Simulation summary

Calculations on fluorite-type americium dioxide with PBEsol+U yield a largest atomic spin magnetic moment of 5.080 μ_B.
With PET-OMAD-S (machine-learned potential), we obtain for CaYIr2Ga in Imm2 a polycrystalline shear modulus in the Voigt-Reuss-Hill approximation of 42.72 GPa, an E_Hill of 113.7 GPa, a VRH Poisson's ratio of 0.331, a longitudinal acoustic velocity (polycrystalline average) of 4.149 km/s, a polycrystalline shear wave velocity of 2.085 km/s and a Debye temperature ΘD from the average sound velocity of 257.7 K.